With DD-RSH-CAM with spin-orbit coupling, we obtain for Cs2ZnGe4S10 in I-4 a computed DD-RSH-CAM minimum direct gap minus fundamental gap of 0.21 eV.